Calculated properties

## β-Si3N4(0001) with 6.0 NH2 and 6.0 NH per nm², band of the rock of CH2 bonded to C and Si (mixed with the rock of CH3 bonded to C; one mode per cell) at the reacting site after the step N-H* + Si(nPr)Cl3 → N-Si(nPr)Cl2* + HCl, 1.5 nm² cell
rev-vdW-DF2 results
remark: not checked against measurements; the product may have lower forms
infrared band strength per cell for out-of-plane polarisation: 0.2 km/mol

## adsorbate-free Ru(0001), band of the skeletal bend at O bonded to Al, C and Ru (mixed with the skeletal bend at Al bonded to C, O and three Ru; rock of CH3 bonded to C; the lower in wavenumber of 2 such; one mode per cell) at the reacting site after the step AlMe2(OiPr) → AlMe(OiPr)* + Me*, slab model with a cell area of 1.0 nm²
rev-vdW-DF2 results
remark: not checked against measurements; the product may have lower forms
infrared band strength per cell for out-of-plane polarisation: 2.0 km/mol